Computed values

Q: What does LAK on r2SCAN geometries give for an O atom (bonded to 1 Ga and 3 Zn; 2.39 Å from the defect) at interstitial H (charge -1; as H on metal; nearest metals Ga at 1.7 Å, Ga at 1.8 Å, Zn at 2.7 Å, Zn at 3.0 Å and Ga at 3.1 Å) in amorphous Ga-Zn-O with Ga:Zn = 2:1 (remark: such values missed their lab check; a learned potential made the glass; usually not the lowest form at this charge)?
A: The quadrupole coupling C_Q of ¹⁷O is 1.89 MHz.

Q: What does r2SCAN give for a V_O–2H complex near the Al<sub>2</sub>O<sub>3</sub>/As-terminated GaAs(001) interface (interface 1 (upper GaAs(001), As-terminated, against Al<sub>2</sub>O<sub>3</sub>) + 1.8 Å into a-Al<sub>2</sub>O<sub>3</sub>) (remark: one site in one model; one charge is only metastable; the passivant doesn't stay bonded at the defect; its depth differs with its charge; the same calculation in HSE06 missed its lab check)?
A: The transition level above valence band of GaAs (+2/0) is -1.57 eV and the transition level above valence band of GaAs (+1/0) is -3.49 eV.

Task: estimate the r2SCAN+rVV10 result for the band of the symmetric N-H stretch of NH2 bonded to Si (2 modes per cell) at the reacting site after the step N-H* + HfCl4 → N-HfCl3* + HCl on β-Si3N4(10-10) with 4.5 NH2 and 4.5 NH per nm² (1.3 nm² cell) (remark: such values missed their lab check in r2SCAN+rVV10; the product may have lower forms).
Answer: harmonic wavenumber of the band's lowest mode 3511 cm-1 and harmonic wavenumber of the band's highest mode 3517 cm-1

Task: estimate the PBEsol ΔSCF on r2SCAN+rVV10 geometries result for a Cl atom (in Cl3Ti; bonded to Ti) of the adsorbed product of the step TiCl4 → TiCl3* + Cl* on bare W(110) surface (coverage 0.88 × 10¹⁴ cm⁻²) (remark: its lab check passed, but had no case like this; the product may have lower forms).
Answer: core-level Cl 2p3/2 binding energy (from the Fermi level, calibrated to one measured line) 198.36 eV

Q: What does rev-vdW-DF2 give for Pd in place of one Rh atom 4.5 Å below the stepped Rh(211) surface?
A: The height of Pd above the clean surface's top atoms is -4.54 Å, the displacement of Pd from the lattice site is 0.01 Å, the distance from Pd to the nearest Rh is 2.69 Å, the Bader charge of Pd is -0.09 e and the largest displacement of a host atom is 0.03 Å.

Task: estimate the DD-r2SCAN + one-dimensional multiphonon theory with HSE06 coupling result for vanadium on the La site in A-type La<sub>2</sub>O<sub>3</sub> (net spin moment: 0 μB for charge +2, 1 μB for charge +1) (remark: the host also self-traps holes; such values missed their lab check badly, and real capture can be far faster).
Answer: direct multiphonon capture cross-section at 300 K (hole capture at charge +1) 1e-20 cm²

Task: estimate the LAK on r2SCAN geometries result for a Zn atom (bonded to 5 O; 2.51 Å from the defect) at interstitial H (charge +1; as a hydroxyl; nearest metals Zn at 2.2 Å, Zn at 2.3 Å, Zn at 2.5 Å, Zn at 2.8 Å and Zn at 2.9 Å) in amorphous In-Zn-O with In:Zn = 1:5 (remark: such values missed their lab check; a learned potential made the glass).
Answer: quadrupole coupling C_Q of ⁶⁷Zn -19.0 MHz

Q: What does rev-vdW-DF2 give for the band of the wag of CH2 bonded to C and two Mo (mixed with the wag of CH2 bonded to C and three Mo; one mode per cell) at the reacting site after the step Et* → CH2=CH2* + H* (earlier: Et is adsorbed alone) on pristine Mo(110) (simulation cell of 1.1 nm²) (remark: not checked against measurements; the product may have lower forms)?
A: The infrared intensity (per cell, field normal to the surface) is 3.1 km/mol.